Calculated properties

[hybrid DFT (HSE06)] SnSi5Ge6 (P3m1), neutral tin-on-germanium antisite defect (site 6 of 6), periodic cell with 36 atoms: theoretical widest gap near the Fermi level = 0.442 eV, theoretical gap between filled and empty levels = 0.442 eV
[DFT-PBEsol] β-tungsten(001) slab, film thickness 3.1 Å: surface energy = 3.66 J/m² [observed: W (bcc, Im-3m): mean surface energy = 2.8 J/m²]
[PBE+D3(BJ)] SiGe5N8 (Pm) (remark: doubtful: it includes the strain energy of another functional's geometry): energy of mixing from Si3N4 and Ge3N4 in the P63/m structure = 10.84 meV/atom
[DFT (r2SCAN)] CuPt-ordered In2PAs(11-20) slab, film thickness 8.4 Å: ionization potential = 5.30 eV